Computed values

Compound; Space group; System; observed; Theory; Result
FeGaAl; I4mm, #107; -; -; r2SCAN; "density 6.54 g/cm³; energy above competing phases 69 meV/atom; cohesive energy 3.82 eV/atom; states at Fermi level 0.03 per eV per atom"
2H-PbI2; P-3m1; -; density 6.12 g/cm³, cohesive energy 139.7 kcal/mol; r2SCAN+rVV10; "density 6.03 g/cm³; energy above competing phases -732 meV/atom; cohesive energy 2.74 eV/atom"
Ta3SiTe6; Pnma, #62; -; -; r2SCAN+rVV10; "density 8.52 g/cm³; energy above competing phases -1 meV/atom; cohesive energy 4.93 eV/atom; states at Fermi level 0.37 per eV per atom"
Na2La(CO3)(PO4); P21/m, #11; -; -; r2SCAN; "density 3.25 g/cm³; energy above competing phases 57 meV/atom; cohesive energy 5.61 eV/atom"
Li4TaO4; I4/m, #87; -; -; r2SCAN; "density 4.77 g/cm³; energy above competing phases 105 meV/atom; cohesive energy 5.22 eV/atom; states at Fermi level 0.03 per eV per atom"
CuMn2O5; C2/c, #15; -; -; r2SCAN+U+rVV10; "density 5.50 g/cm³; energy above competing phases 83 meV/atom"
CaPtSi; Pnma, #62; -; -; r2SCAN; "density 7.82 g/cm³; energy above competing phases 61 meV/atom; cohesive energy 5.15 eV/atom; states at Fermi level 0.44 per eV per atom"
V4O5F7; P1; -; -; r2SCAN+U; "density 3.51 g/cm³; energy above competing phases 3 meV/atom"
Mg6Ge2Si; Immm; -; -; r2SCAN+rVV10; "density 2.78 g/cm³; energy above competing phases 0 meV/atom; cohesive energy 2.95 eV/atom"
V6SnSi; Pm-3, #200; -; -; PBEsol; "density 6.88 g/cm³; energy above competing phases 23 meV/atom; states at Fermi level 1.62 per eV per atom"
LiYO2; P4/nmm, #129; -; LiYO2 (phase not stated): density 4.12 g/cm³; r2SCAN; "density 4.30 g/cm³; energy above competing phases 150 meV/atom; cohesive energy 5.87 eV/atom"
TaNiPt2; Pmmn, #59; -; -; r2SCAN; "density 18.06 g/cm³; energy above competing phases -46 meV/atom; cohesive energy 6.69 eV/atom; states at Fermi level 0.47 per eV per atom"
MgGa2GeN4; Pmn21, #31; -; -; r2SCAN; "density 5.26 g/cm³; energy above competing phases 4 meV/atom; cohesive energy 4.49 eV/atom"
MnFeAl; P-3m1, #164; non-spin-polarized; -; r2SCAN; "density 6.86 g/cm³; cohesive energy 3.65 eV/atom; states at Fermi level 0.754 per eV per atom"
GaSiO3; I41/a; -; -; r2SCAN; "density 3.07 g/cm³; energy above competing phases 133 meV/atom; cohesive energy 5.59 eV/atom"
magnetoplumbite-type SrGa3Cr9O19; -; -; -; r2SCAN+U; "density 5.37 g/cm³; energy above competing phases -16 meV/atom"
Ga2GeSe; I-42d, #122; -; -; r2SCAN+rVV10; "density 5.15 g/cm³; energy above competing phases -1 meV/atom; cohesive energy 3.55 eV/atom"
Al; Fm-3m; -; density 2.7 g/cm³ (cast), cohesive energy 3.39 eV per atom (sublimation energy); r2SCAN; "density 2.82 g/cm³; energy above competing phases 1 meV/atom; cohesive energy 3.59 eV/atom; states at Fermi level 0.37 per eV per atom"
MgGa2Se2S2; R-3m; -; -; r2SCAN+rVV10; "density 4.07 g/cm³; energy above competing phases -12 meV/atom; cohesive energy 3.82 eV/atom"
Y2CuGe4O12; P-1, #2; -; -; r2SCAN+U; "density 4.78 g/cm³; energy above competing phases 19 meV/atom"
Al2VO5; C2/c; -; -; r2SCAN+U; "density 4.18 g/cm³; energy above competing phases 35 meV/atom"
Y2CSe; P63/mmc, #194; -; -; r2SCAN; "density 5.49 g/cm³; energy above competing phases 12 meV/atom; cohesive energy 5.99 eV/atom"
AgTe2; C2/m, #12; -; -; r2SCAN+rVV10; "density 7.38 g/cm³; energy above competing phases 46 meV/atom; cohesive energy 2.72 eV/atom; states at Fermi level 0.44 per eV per atom"
W2Cr; Cmcm, #63; -; -; r2SCAN; "density 16.04 g/cm³; energy above competing phases 144 meV/atom; cohesive energy 6.33 eV/atom; states at Fermi level 0.44 per eV per atom"